DFT results

Mo on Si's site in diamond cubic Si (Fd-3m) (charge 0, spin 1, about Td symmetry, nucleus: Si with 4 Si at 2.35 to 2.36 Å, 3.89 Å from the atom with the most spin, mean of 12 alike) was studied in hybrid DFT (HSE06), where its net spin on the atom (in its Voronoi cell) equals 0.013 electrons, its net s spin on the atom (in its PAW sphere) equals 0.003 electrons and its net p spin on the atom (in its PAW sphere) equals 0.005 electrons.